We ran r2SCAN on r2SCAN+rVV10 geometries on a C atom (bonded to H, 2 C and Mo, and to W of the surface; C-C 1.43 Å, C-Mo 2.26 Å, C-surface W 2.45 Å) of intact adsorbed Mo(C6H6)2 on bare W(110) surface (coverage 0.88 per nm²) (remark: partly dissociated, with a bond stretched by over 18%) and found that its ground-state QTAIM charge of C is -0.35 e, its atoms-in-molecules (AIM) charge on C with the core vacancy present and its charge counted is -1.33 e and its screening electrons gained by the adsorbate with the core hole (Bader count, which overstates charge transfer) is 0.84.
We ran DFT (r2SCAN) on the recoil ejection of HfS3 from the surface of initially bare m-HfO₂(1̄11) in which O has been exchanged for S, 5.3 per nm² (kick along the outward normal to the group HfS3 as a whole with ligands that it shared with its neighbours, which has 3 Hf-O and 5 S-Hf bonds to the surface and whose Hf lies 1.44 Å below the highest atom, 1.31 nm² cell at 0 K) (remark: not checked against measurements) and found that its energy cost of removing a neutral HfS₃ group with both fragment and surface held rigid is 17.39 eV.
We ran hybrid DFT (HSE06) on Agᵢ in sapphire (Al₂O₃) (charge +2, spin 1/2, about Ci symmetry, nucleus: O with 4 Al at 1.92 to 2.10 Å and 1 Ag at 2.07 Å, 2.07 Å from the atom with the most spin, mean of 4 alike) and found that its ¹⁷O principal hyperfine coupling constant (smallest in magnitude) is -15.4 MHz, its principal component of A(¹⁷O) with the second-largest magnitude is -15.6 MHz, its ¹⁷O HFC principal value Aii (greatest in magnitude) is -88.1 MHz and its core-polarisation term of the isotropic ¹⁷O HFCC is 19.9 MHz.
We ran r2SCAN+rVV10 on an N atom (in a molecule with no bond to the surface; bonded to H and 2 C; accepting an H bond from O) of intact adsorbed HNEtMe on amorphous SiO₂ with 4.1 OH groups/nm² (coverage 0.69 per nm²) (remark: one small patch, and a learned potential made the glass; the surface is metastable, as it has a lower form; at best metastable, as a reacted form is lower) and found that its N–H bond length is 1.02 angstrom, its N–C bond length is 1.47 angstrom, its H···acceptor distance of the hydrogen bond accepted from O is 1.48 angstrom and its Δz above the uppermost heavy atom of the adsorbate-free surface is -0.6 angstrom.
When the reaction Ru(C2H5)Cp(CO)2* → Ru(cyclo[CCHCHCHCH])(C2H5)(CO)2* + H* on Ru(0001) precovered with 3.1 C2H5 per nm² (1.59 nm² cell) is calculated with optB88-vdW//rev-vdW-DF2 (remark: the same calculation in rev-vdW-DF2 missed its lab check on clean surfaces' barriers; any barrier to entering the layer is left out), the ETS − E(gas-phase reactant) is -2.08 eV.
We ran r2SCAN+rVV10 on Cl-covered ZrN(100) at a coverage of 4.8 Cl atoms/nm², starting from the clean surface (0.84 nm² cell) (remark: from a provisional projection) and found that its average Zr-N back-bond ICOHP before surface modification (bonds that stay intact, surface Zr that receives 1 added Cl) is -3.69 eV and its bond-averaged ICOHP for intact back bonds from surface Zr with 1 added Cl to neighboring N, after modification is -3.27 eV.
When an O atom (bonded to 3 Ga; 2.88 Å from the defect) at interstitial H (charge +1; as a hydroxyl; nearest metals Ga at 2.3 Å, Ga at 2.4 Å, Ga at 2.7 Å, Ga at 2.7 Å and Ga at 3.0 Å) in Ga₂O₃ in the amorphous phase is calculated with HSE06 on r2SCAN geometries (remark: such values missed their lab check; a learned potential made the glass), the nuclear quadrupole coupling constant C_Q of ¹⁷O is 5.27 MHz.
We ran r2SCAN+rVV10 on a surface Si atom (bonded to 3 Si, and to C of the adsorbate; 1.8 Å below the adsorbate-free surface's top heavy atom) beside reacted AlHMe2 (split into CH4AlCl (with Cl from the slab, on Cl) and CH3 (on Si)) on Cl/Si(100)-(2×1) (1 ML, one Cl per dimer atom) (coverage 0.85 per nm²) (remark: other products may be lower) and found that its length of the shortest silicon–silicon bond is 2.37 angstrom, its maximum bond distance r_max(Si–Si) is 2.44 angstrom and its Si–C bond length to the adsorbate is 1.87 angstrom.